Calculated properties

| formula | symmetry | system | method | result |
|---|---|---|---|---|
| ZrAl3-type Pd3In | I4/mmm | -1% biaxial strain in the (100) plane | OFR2 | energy difference ΔE with respect to the unstrained lattice 1.985 meV/atom; ⟨σ∥⟩ (tension positive) -2.089 GPa |
| full-Heusler Co2FeAl | - | -3% (001) biaxial strain, out-of-plane dimension fixed | SevenNet-0 (machine-learned potential) | energy difference ΔE with respect to the unstrained lattice 26.14 meV/atom; ⟨σ∥⟩ (tension positive) -12.68 GPa |
| Mg3Zn2Te5 | I-4m2 | +1.5% uniaxial strain along [001] | r2SCAN meta-GGA | energy difference ΔE with respect to the unstrained lattice 0.721 meV/atom; uniaxial stress σ (positive in tension) 0.496 GPa |
| Sn5SSe3Te | R3m | +0.75% uniaxial strain along [0001] | SevenNet-l3i5 (machine-learned potential) | energy difference ΔE with respect to the unstrained lattice 0.083 meV/atom; uniaxial stress σ (positive in tension) 0.132 GPa |
| cubic HfRuIrAl | F-43m, cubic | uniaxially strained by +2% along [111] | r2SCAN meta-GGA | energy difference ΔE with respect to the unstrained lattice 5.760 meV/atom; uniaxial stress σ (positive in tension) 6.042 GPa |
| orthorhombic TaNb4Mo | Cmmm, orthorhombic | uniaxially strained by +2% along [100] | PET-OMAD-S (machine-learned potential) | energy difference ΔE with respect to the unstrained lattice 2.824 meV/atom; uniaxial stress σ (positive in tension) 2.681 GPa |
| Ca3CdO4 | Pmmm | -1% biaxial strain in the (001) plane | DFT (PBEsol) | energy difference ΔE with respect to the unstrained lattice 2.053 meV/atom; ⟨σ∥⟩ (tension positive) -2.494 GPa |
| rhombohedral RhAl3S6 | R-3, rhombohedral | uniaxially strained by +0.8% along [0001] | PET-OMat-S (machine-learned potential) | energy difference ΔE with respect to the unstrained lattice 0.420 meV/atom; uniaxial stress σ (positive in tension) 0.891 GPa |
| trigonal MgYAu2Cd2 | P-3m1, trigonal | +1.5% (0001) biaxial strain, out-of-plane dimension fixed | PET-MAD-S 1.6 (machine-learned potential) | energy difference ΔE with respect to the unstrained lattice 6.449 meV/atom; ⟨σ∥⟩ (tension positive) 3.127 GPa |
| orthorhombic IrAsTe | Pmn21, orthorhombic | +2% (100) biaxial strain, out-of-plane dimension fixed | SevenNet-0 (machine-learned potential) | energy difference ΔE with respect to the unstrained lattice 13.81 meV/atom; ⟨σ∥⟩ (tension positive) 4.969 GPa |
| alpha-PbO2-type germanium dioxide | Pbcn, orthorhombic | +0.75% isotropic strain within the (001) plane | r2SCAN meta-GGA | energy difference ΔE with respect to the unstrained lattice 1.497 meV/atom; ⟨σ∥⟩ (tension positive) 3.454 GPa |
| tetragonal lead dioxide (PbO2) | I41/amd, tetragonal | +3% (100) biaxial strain, out-of-plane dimension fixed | PET-MAD-S 1.6 (machine-learned potential) | energy difference ΔE with respect to the unstrained lattice 20.68 meV/atom; ⟨σ∥⟩ (tension positive) 6.446 GPa |
| monoclinic Cu2CdSnS2Se2 | C2, monoclinic | +0.75% isotropic strain within the (001) plane | DFT (PBEsol) | energy difference ΔE with respect to the unstrained lattice 0.633 meV/atom; ⟨σ∥⟩ (tension positive) 0.620 GPa |
| tetragonal YSc2InN4 | P4mm, tetragonal | +2.25% isotropic strain within the (001) plane | MS0 | energy difference ΔE with respect to the unstrained lattice 10.30 meV/atom; ⟨σ∥⟩ (tension positive) 7.060 GPa |
| tetragonal YLuV2Se8 | I-4, tetragonal | +1.5% isotropic strain within the (001) plane | DFT (PBEsol) | energy difference ΔE with respect to the unstrained lattice 3.071 meV/atom; ⟨σ∥⟩ (tension positive) 1.362 GPa |
| fcc Ir | Fm-3m | +0.8% uniaxial strain along [110] | PET-MAD-S 1.6 (machine-learned potential) | energy difference ΔE with respect to the unstrained lattice 1.386 meV/atom; uniaxial stress σ (positive in tension) 3.697 GPa |
| trigonal ordered In0.5Al0.5N | P3m1, trigonal | uniaxially strained by -0.8% along [1-100] | DFT (PBEsol) | energy difference ΔE with respect to the unstrained lattice 0.565 meV/atom; uniaxial stress σ (positive in tension) -1.656 GPa |
| trigonal ordered Ba0.5Sr0.5AgP | P-3m1, trigonal | -3.6% (0001) biaxial strain, out-of-plane dimension fixed | PET-MAD-S 1.6 (machine-learned potential) | energy difference ΔE with respect to the unstrained lattice 34.75 meV/atom; ⟨σ∥⟩ (tension positive) -6.805 GPa |
| 1T-platinum disulfide | - | -1.5% isotropic strain within the (10-10) plane | SevenNet-l3i5+D3(BJ) (machine-learned potential) | energy difference ΔE with respect to the unstrained lattice 3.006 meV/atom; ⟨σ∥⟩ (tension positive) -1.853 GPa |
| monoclinic K2CaCl4 | C2/m, monoclinic | +1% isotropic strain within the (010) plane | r2SCAN meta-GGA | energy difference ΔE with respect to the unstrained lattice 0.703 meV/atom; ⟨σ∥⟩ (tension positive) 0.380 GPa |
| CrB-type tantalum monoboride | - | applied [100]–[010] shear of +4.5% | MACE-MPA-0 (machine-learned potential) | energy difference ΔE with respect to the unstrained lattice 18.31 meV/atom; σ_shear 11.49 GPa |
| Sc3GaN4 | Pmmm | +2.4% biaxial strain in the (010) plane | DFT (PBEsol) | energy difference ΔE with respect to the unstrained lattice 14.89 meV/atom; ⟨σ∥⟩ (tension positive) 8.963 GPa |
| monoclinic Ga2Se2S | Cm, monoclinic | -1.5% isotropic strain within the (100) plane | r²SCAN+D3(BJ)-ATM | energy difference ΔE with respect to the unstrained lattice 4.814 meV/atom; ⟨σ∥⟩ (tension positive) -2.353 GPa |
| trigonal Al3NP2 | P3m1, trigonal | -3% (0001) biaxial strain, out-of-plane dimension fixed | r2SCAN meta-GGA | energy difference ΔE with respect to the unstrained lattice 25.14 meV/atom; ⟨σ∥⟩ (tension positive) -8.354 GPa |
| Cu3AsSe4 | I-42m | +1.6% uniaxial strain along [001] | PET-OMAD-S (machine-learned potential) | energy difference ΔE with respect to the unstrained lattice 0.628 meV/atom; uniaxial stress σ (positive in tension) 0.620 GPa |
| Ag2InBS4 | I-4 | +3% biaxial strain in the (001) plane | DFT (PBEsol) | energy difference ΔE with respect to the unstrained lattice 7.247 meV/atom; ⟨σ∥⟩ (tension positive) 1.933 GPa |
| tetragonal potassium orthovanadate (K3VO4) | I-42m, tetragonal | -2% isotropic strain within the (001) plane | DFT-LDA | energy difference ΔE with respect to the unstrained lattice 1.895 meV/atom; ⟨σ∥⟩ (tension positive) -0.856 GPa |
| monoclinic Cu2CdSiS2Te2 | C2, monoclinic | uniaxially strained by -2% along [001] | DFT-LDA | energy difference ΔE with respect to the unstrained lattice 1.432 meV/atom; uniaxial stress σ (positive in tension) -1.002 GPa |
| monoclinic ordered Sc2Se1.5S0.5Te | C2, monoclinic | +2% (010) biaxial strain, out-of-plane dimension fixed | DFT (PBEsol) | energy difference ΔE with respect to the unstrained lattice 8.647 meV/atom; ⟨σ∥⟩ (tension positive) 2.604 GPa |
| InNbO4 | Pnc2 | +2.4% biaxial strain in the (001) plane, other dimensions held | r²SCAN+D3(BJ) | energy difference ΔE with respect to the unstrained lattice 17.61 meV/atom; ⟨σ∥⟩ (tension positive) 9.260 GPa |
| rock salt aluminum nitride | - | uniaxially strained by -1.6% along [111] | r2SCAN meta-GGA | energy difference ΔE with respect to the unstrained lattice 4.984 meV/atom; uniaxial stress σ (positive in tension) -11.82 GPa |
| Mg2BeHgZn2Te6 | C2 | +4.5% shear strain between [100] and [010] | PET-OMat-S (machine-learned potential) | energy difference ΔE with respect to the unstrained lattice 4.570 meV/atom; σ_shear 1.035 GPa |